When the reaction WCp2* + O* → W(Cp)* + cyclo[CH(O)CHCHCHCH]* on W(110) is calculated with rev-vdW-DF2 (remark: this method missed its lab check; the saddle is only one stage's, and another may be higher; DFT didn't follow the whole path), the activation barrier from the separately adsorbed reactants is 2.30 eV.
We ran RPBE//rev-vdW-DF2 on the reaction Ru(acac)3* + H* → Ru(acac)2* + Hacac* on Ru(0001) precovered with 7.5 H per nm² (1.59 nm² cell, Hacac: acetylacetone (enol), acac: acetylacetonate) (remark: the barrier may be too low, as DFT didn't follow the whole path; DFT didn't follow the whole path) and found that its activation barrier from the separately adsorbed reactants is 1.65 eV.
When the Langmuir–Hinshelwood step HI* + Br* → HBr* + I* on the (110) surface of Mo precovered with 6.2 Br per nm² (slab cell with a surface area of 1.12 nm²) is calculated with optB88-vdW//rev-vdW-DF2 (remark: the same calculation in rev-vdW-DF2 missed its lab check on clean surfaces' barriers; the layer rearranges into a higher form than its reference, and a lower one may exist; the path may rise further; only an estimate, as no saddle converged), the activation barrier from the separately adsorbed reactants is 0.98 eV and the reverse activation barrier from the separately adsorbed products is 0.99 eV.
We ran rev-vdW-DF2 on the elementary step CHCO* + O* → CCO* + OH* on Cu(111) (remark: this method missed its lab check) and found that its activation barrier from the separately adsorbed reactants is 0.51 eV.
When the reaction NH* + O* → OH* + N* on Al/Sc-terminated Al3Sc(111) is calculated with RPBE//rev-vdW-DF2, the activation barrier from the separately adsorbed reactants is 1.71 eV.
We ran rev-vdW-DF2 on the reaction MoH* + H* → Mo* + H2* on Mo/N-terminated β-Mo2N(001) (remark: this method missed its lab check; only an estimate, as no saddle converged) and found that its activation barrier from the separately adsorbed reactants is 1.01 eV.
We ran RPBE//rev-vdW-DF2 on the reaction Rh(CH2CHCHCH2)(Cp)* + O* → Rh(CH2CHCHCH)(Cp)* + OH* on Rh(111) and found that its activation barrier from the separately adsorbed reactants is 1.81 eV.
We ran RPBE//rev-vdW-DF2 on Si3H8* + F* → SiH3SiH2SiH2* + HF* on Si-terminated NbSi2(10-12) (remark: a lower path, on which other bonds change too, may exist; only an estimate, as no saddle converged) and found that its activation barrier from the separately adsorbed reactants is 1.58 eV.
When the reaction Zr(Cp)* + H* → Zr* + CpH* on Si-terminated ZrSi2(021) (axes c < a < b) is calculated with r2SCAN+rVV10//rev-vdW-DF2 (remark: the same calculation in rev-vdW-DF2 missed its lab check; only an estimate, as no saddle converged), the activation barrier from the separately adsorbed reactants is 3.79 eV.
When the reaction Ir(EtCp)(cod)* + O* → Ir(cyclo[CCH2CH2CHCHCH2CH2CH])(EtCp)* + OH* on Ir(111) (cod: 1,5-cyclooctadiene) is calculated with optB88-vdW//rev-vdW-DF2 (remark: the same calculation in rev-vdW-DF2 missed its lab check; a lower path, on which other bonds change too, may exist), the activation barrier from the separately adsorbed reactants is 1.01 eV.
We ran rev-vdW-DF2 on the reaction HCl* + O* → OH* + Cl* on Si-terminated Mo5Si3(110) (remark: this method missed its lab check) and found that its activation barrier from the separately adsorbed reactants is 0.09 eV.
We ran r2SCAN+rVV10//rev-vdW-DF2 on the reaction SiCl* + H* → HCl* + Si* on Mo/Si-terminated tetragonal MoSi2(110) (remark: the same calculation in rev-vdW-DF2 missed its lab check; only an estimate, as no saddle converged) and found that its activation barrier from the separately adsorbed reactants is 1.27 eV.
We ran RPBE//rev-vdW-DF2 on *Hf(NH2)Cl3 + *H → *Hf(NH2)Cl2 + *HCl on the mixed Hf/N-terminated HfN(100) surface (remark: the program warned about an electronic state; freeing the products takes more than this barrier; a much lower path may exist; probably too high; only an estimate, as no saddle converged; a reactant or product has no intact minimum) and found that its activation barrier from the separately adsorbed reactants is 3.09 eV.
When the step TaCl5* + Si* → TaCl4* + SiCl* on TaSi2(10-12) with Si termination is calculated with optB88-vdW//rev-vdW-DF2 (remark: the same calculation in rev-vdW-DF2 missed its lab check; the barrier may be far too high, as the path may not begin at the reactant's lowest pose), the activation barrier from the separately adsorbed reactants is 0.99 eV.
When the elementary step SiCH3* + H* → CH4* + Si* on NiSi(111) with mixed Ni/Si termination is calculated with optB88-vdW//rev-vdW-DF2 (remark: the same calculation in rev-vdW-DF2 missed its lab check), the activation barrier from the separately adsorbed reactants is 2.30 eV.
We ran RPBE//rev-vdW-DF2 on the reaction NH* + O* → OH* + N* on Sc/Si-terminated ScSi(010) (axes c < a < b) (remark: the program warned about an electronic state; a lower minimum lies just before the saddle) and found that its activation barrier from the separately adsorbed reactants is 0.28 eV.
We ran r2SCAN+rVV10//rev-vdW-DF2 on the reaction CuCl* + Al* → AlCl* + Cu* on Al-terminated θ-CuAl2(001) precovered with 15.7 Al per nm² (slab cell with a surface area of 1.46 nm²) (remark: the same calculation in rev-vdW-DF2 missed its lab check on clean surfaces' barriers; the surface itself rearranges; an adsorbed state may be short-lived; it may split as it lands; the barrier may be too low, as DFT didn't follow the whole path; only an estimate, as no saddle converged) and found that its activation barrier from the separately adsorbed reactants is 0.33 eV.
When the surface step SiCH3* + H* → CH4* + Si* over Si-terminated Mo3Si(110) is calculated with r2SCAN+rVV10//rev-vdW-DF2 (remark: the same calculation in rev-vdW-DF2 missed its lab check), the activation barrier from the separately adsorbed reactants is 1.94 eV.
When the reaction Ti(NH)Br* + H* → Ti(NH)* + HBr* on N/Ti-terminated TiN(100) is calculated with r2SCAN+rVV10//rev-vdW-DF2 (remark: the same calculation in rev-vdW-DF2 missed its lab check; freeing the products takes more than this barrier; only an estimate, as no saddle converged; a reactant or product has no intact minimum), the activation barrier from the separately adsorbed reactants is 3.17 eV.
When NH3* + Cl* → NH2* + HCl* on Al-terminated Al3Ti(110) is calculated with r2SCAN+rVV10//rev-vdW-DF2 (remark: the same calculation in rev-vdW-DF2 missed its lab check; a lower minimum lies just before the saddle), the activation barrier from the separately adsorbed reactants is 1.51 eV.
When the elementary step Ti(N(CH3)2)2Cl2* + Al(CH3)3* → Ti(N(CH3)2)2Cl* + Al(CH3)3Cl* over the Al-terminated (110) surface of γ-TiAl is calculated with rev-vdW-DF2 (remark: this method missed its lab check; the saddle is only one stage's, and another may be higher; DFT didn't follow the whole path), the activation barrier from the separately adsorbed reactants is 0.81 eV.
We ran rev-vdW-DF2 on the reaction of surface-bound TiBr4 with one hydrogen adatom to yield TiBr3 and HBr, both adsorbed, on the Si-terminated (210) face of TiSi (b axis shortest, a axis longest) (remark: this method missed its lab check; the barrier may be too low, as DFT didn't follow the whole path) and found that its activation barrier from the separately adsorbed reactants is 1.78 eV.
We ran r2SCAN+rVV10//rev-vdW-DF2 on the elementary step H* + Ta(CH3CH(CH2)CH3)F4* → CH3CH(CH3)CH3* + TaF4* on Al3Ta(110) (Al termination) (remark: the same calculation in rev-vdW-DF2 missed its lab check; a lower minimum lies just before the saddle) and found that its activation barrier from the separately adsorbed reactants is 0.36 eV.
We ran optB88-vdW//rev-vdW-DF2 on the step in which adsorbed Al(C2H5)3 and adsorbed NiCl2 react to give adsorbed Al(C2H5)3Cl and adsorbed NiCl on Al/Ni-terminated NiAl(110) (remark: the same calculation in rev-vdW-DF2 missed its lab check; the saddle is only one stage's, and another may be higher; DFT didn't follow the whole path) and found that its activation barrier from the separately adsorbed reactants is 0.84 eV.